DFT results

We ran LDA on a two-dimensional crystal of HfZrSeSO4 (remark: doubtful: the cell and its end members may not have kept one structure) and found that its mixing energy relative to isostructural HfZrSeS5 and HfZrSeO5 sheets is -160.6 meV per atom.